crystal & space group & theory & magnetic moment [μ_B/atom] \\
\hline
trigonal Cs$_{3}$ScV$_{2}$O$_{8}$ & No. 164 & r²SCAN+rVV10 & 0.00 \\